When Mg at the Ga position adjacent to Sn at the Ga position in ZB GaAs (ground-state configuration in each charge state) is calculated with DD-r2SCAN, the lowest principal value of the elastic dipole (positive if it expands the crystal) (charge 0) is 8.2 eV, the middle principal value of the elastic dipole (positive if it expands the crystal) (charge 0) is 8.6 eV and the highest principal value of the elastic dipole (positive if it expands the crystal) (charge 0) is 8.7 eV.